Simulation summary

According to PBEsol, the (112̄0) surface of LaTlSSe [R3m] (10.7 Å thick film) has a calculated band gap of 1.3 eV.
At the PBEsol+DMFT level, Ti(Co) in CoPt₃ intermetallic [Pm3̄m] (25% Ti doping) shows a largest lasting moment of a d shell in the paramagnet of 1.674 μB and a largest instantaneous moment of a d shell of 1.913 μB.
At the HSE03 level, a (100) thin film of Zr₂ZnIn intermetallic (~11 Å thick ({110} of the parent tetragonal lattice), outermost In replaced by Sn) shows a density of states within about 0.2 eV of the Fermi level of 0.674 states/eV per atom.
According to HSE06, the (110) surface of La₄YAu₅ intermetallic [P4/mmm] (10.4 Å thick film) (remark: doubtful: it includes the strain energy of another functional's geometry) has a surface energy of 0.8 J/m2.
At the PBEsol level, the (010) surface of V₄Cr₃ intermetallic [Cm] (4.3 Å thick film) shows a density of states within about 0.2 eV of the Fermi level of 1.294 states/eV per atom.
According to PBEsol, K2Na2ZnCd3Bi2Sb2 [Cm] has an energy of mixing from KNaCd2BiSb and KNaZn2BiSb in the P3m1 structure of 4.362 meV/atom.
According to PBEsol, the (112̄0) surface of ScPtNiGa intermetallic [P6̄m2] (8.3 Å thick film) has a surface energy of 1.7 J/m2.
At the r2SCAN level, Ca₂Ru₃CoB₄ (calcium ruthenium cobalt boride) [P4̄m2] shows a density of states within about 0.4 eV of the Fermi level of 0.423 states/eV per atom.
According to vdW-DF3-opt2, an isolated sheet of W₂S₃Se [Pc] (2-layer) (remark: doubtful) has an ionization energy of 5.1 eV.
According to PBEsol+DMFT, Ir(Co) in RhCo₃ intermetallic [P6₃/mmc] (1/18 substitution) has a largest lasting moment of a d shell in the paramagnet of 0.802 μB and a largest instantaneous moment of a d shell of 1.650 μB.
According to r2SCAN, the (001) surface of Ca2BiF [P21/c] (3.4 Å film) has an ionization energy of 3.8 eV.
At the HSE06 level, the (100) surface of SiGe [C2] (12.3 Å film, hydrogen-capped) shows an electron affinity of 3.4 eV.
According to PBEsol, the (100) surface of MoPt₈ intermetallic [I4/mmm] (8.3 Å thick film) has a work function of 5.4 eV.
At the HISS+SOC level, BaInGa2Ge [C2] shows a density of states within about 0.2 eV of the Fermi level of 0.196 states/eV per atom.
According to r2SCAN, the (10-11) surface of Cu7In6 [R-3m] (4.4 Å film) has a work function of 4.3 eV.
According to HISS, V(P)[0] (4-fold site) in Y₂Ir₄CuP₃ (yttrium iridium copper phosphide) [P4̄m2] (40-atom simulation cell) has a density of states within about 0.4 eV of the Fermi level of 0.227 states/eV per atom.
At the r2SCAN level, the (010) surface of Y₆PdCu₅ intermetallic [Cmmm] (14.6 Å thick film) shows a density of states within about 0.2 eV of the Fermi level of 0.722 states/eV per atom.
According to HSE06, MnCr₂O₈ (manganese chromium oxide) [P3̄] has a mean electron effective mass of 3.25 m_e.
According to HSE06, HgCu₂SbS₄ [Fmm2] has a density of states within about 0.4 eV of the Fermi level of 0.258 states/eV per atom.
At the r²SCAN+rVV10 level, the (100) surface of SrMg₂Sn₂ intermetallic [P4/nmm] (4.7 Å thick film) (remark: doubtful) shows a density of states within about 0.2 eV of the Fermi level of 0.332 states/eV per atom.
At the PBEsol level, HfZr₂TiS₈ (hafnium zirconium titanium sulfide) [C222] shows a volume of 22 Å³/atom.
According to rev-vdW-DF2, Mo₃WO₈F₈ [Imm2] (remark: doubtful) has a mean electron effective mass of 0.88 m_e.
At the LDA level, S(As)[0] in keutschite (AgCu₂AsS₄) (40-atom simulation cell) shows a net spin moment of the cell of 0.917 μB and a largest spin moment on one atom of 0.121 μB.
At the r²SCAN+D3(BJ) level, Hf(Bi) in ScBiSb₂Te₆ [R3m] (1/4 substitution) shows a lattice constant a of 4.243 Å, a lattice constant c of 62.14 Å, a mean distance from the doped site to its 6 nearest neighbours of 2.945 Å and a change in volume per atom of -0.947 %.
At the HSE12s level, the (101) surface of Mg₄ZrAg₅ intermetallic [P4/mmm] (12.4 Å thick film) (remark: doubtful: it includes the strain energy of another functional's geometry) shows a surface energy of 1.1 J/m2.
According to r²SCAN+rVV10, Mn(Ir) in La₂IrPd intermetallic [Fm3̄m] (1/8 substitution) has a substitution energy of 1.7 eV.
At the rMS-RPBEl level, V(In)[0] in Zr₆InAl intermetallic [Pm3̄] (32-atom simulation cell) shows a density of states within about 0.4 eV of the Fermi level of 1.154 states/eV per atom.
According to MS-B86bl, In2Au6SnSb [Pmm2] (remark: doubtful: it includes the strain energy of another functional's geometry) has an energy of mixing from InAu3Sn and InAu3Sb in the Pmmn structure of -1.355 meV/atom.
According to PET-MAD-S 1.6+D3(BJ) (machine-learned potential), the (11-20) surface of HgZn3S3Se [R3m] (7.8 Å film) has a surface energy of 0.5 J/m2.
According to mBEEF, Ni(Cr)[0] in CrNiP (chromium nickel phosphide) [P6̄2m] (27-atom cell, chemical potentials of the pure elements) (remark: doubtful: it includes the strain energy of another functional's geometry) has a formation energy of 0.2 eV.
At the SevenNet-0 (machine-learned potential) level, the (100) surface of YZn₂Ga₂ intermetallic [I4/mmm] (8.1 Å thick film) (remark: doubtful: the cells may differ in a second way, such as a distortion that only some of them made, so their differences needn't come from the stated change) shows a surface energy of 0.8 J/m2.
According to PET-MAD-S 1.6 (machine-learned potential), CsGeSbBr₆ [P312] has a lowest optical phonon at the zone centre (negative if imaginary) of -43.72 cm⁻¹.